Simulation summary

Calculations on LaPt5 in P6/mmm (+1.5% biaxial strain in the (0001) plane) with PBEsol yield a strain perpendicular to the (0001) plane of -0.997 %. With PET-MAD-S 1.6 (machine-learned potential), we obtain for InO<sub>3</sub>Sc in P6<sub>3</sub>/mmc, No. 194 a C44 of 66.42 GPa, a polycrystalline Poisson's ratio ν (Hill average) of 0.333, a polycrystalline P-wave velocity of 6.818 km s⁻¹, a transverse elastic wave velocity in the polycrystal of 3.413 km s⁻¹ and an elastic-constant Debye temperature T<sub>D</sub> of 487.6 K. Calculations on Al<sub>3</sub>Ga<sub>2</sub>In<sub>2</sub>P<sub>7</sub> in I-4m2, No. 119 (-3% [001] uniaxial strain) with r2SCAN yield a calculated smallest direct gap of 1.718 eV. Calculations on Ge<sub>9</sub>Si in R3m, No. 160 (-2% [11-20] uniaxial strain) with Tersoff (force field) yield a strain energy E<sub>s</sub> of 4.089 meV/atom and an axial stress under uniaxial loading (tensile positive) of -2.883 GPa.